* Zr4Ni2N (Fd-3m), (110) surface, spin polarisation off: DFT-PBEsol surface energy 2.24 J/m²
* SrBi3 (Pm-3m), (211) surface: DFT-PBEsol surface energy 0.54 J/m²
* Ba16YAg8Sc7O32 (I4/mmm), (100) surface: DFT-r2SCAN surface energy 0.97 J/m²
* TiBiH (P4/nmm), (001) surface: r²SCAN+D4 surface energy 0.20 J/m²
* Y2Cu17 (R-3m), (02-21) surface: DFT-r2SCAN surface energy 1.61 J/m²
* ordered Ge0.125Si0.875 (P-43m), (310) surface: r²SCAN+rVV10 surface energy 1.65 J/m²
* HfTiAl (P6_3/mmc), (11-24) surface: DFT-r2SCAN surface energy 2.10 J/m²
* YNi27Si26 (Pm-3m), (110) surface, spin polarisation off: DFT-r2SCAN (remark: perhaps lowered by a distortion) surface energy 0.48 J/m²
* wurtzite GaAs, (11-20) surface: DFT-r2SCAN surface energy 0.63 J/m² [lab value: GaAs (F-43m): surface energy 0.73 J/m² (single crystal, (110) face, indentation bend fracture)]
* Mn2Fe3Al3 (Immm), (001) surface: DFT-r2SCAN surface energy 1.90 J/m²
* Sm2Pd5Cu5 (Pmmm), (112) surface: DFT-r2SCAN surface energy 1.57 J/m²
* olivine-type NaHoGeO4, (101) surface: DFT-r2SCAN surface energy 1.08 J/m²
* Sc2NiSi3 (Pmmn), (111) surface, spin polarisation off: DFT-r2SCAN surface energy 1.48 J/m²
* Zr9C4O2 (C2/m), (10-1) surface: DFT-r2SCAN surface energy 1.62 J/m²
* Pt3Ge2 (Cmcm), (100) surface: DFT-PBEsol surface energy 1.25 J/m²
* Hf14ZrMoO32 (P1), (01-2) surface: DFT-r2SCAN surface energy 1.53 J/m²
* Cu10Hg3Zn2Ge5S20 (C2), (31-2) surface: DFT-r2SCAN (remark: may be polar) surface energy 0.54 J/m²
* Tl9SbTe6 (I4), (213) surface: r²SCAN+rVV10 surface energy 0.38 J/m²
* ordered Mg0.2Zn0.8O (Cmc2_1), (150) surface: DFT-r2SCAN surface energy 1.18 J/m²
* AgCuZnSnTe4 (I-4), (123) surface: r²SCAN+rVV10 (remark: may be polar) surface energy 0.50 J/m²
* Cd2Ta2O7 (C2/m), (110) surface: DFT-r2SCAN surface energy 0.83 J/m²
* La2C (R-3m), (10-17) surface: DFT-r2SCAN surface energy 0.68 J/m²
* Al7ZrTi8N16 (P-1), (031) surface: DFT-r2SCAN surface energy 1.50 J/m²
* TiCoB3 (Cmcm), (131) surface, no spin: DFT-r2SCAN surface energy 2.89 J/m²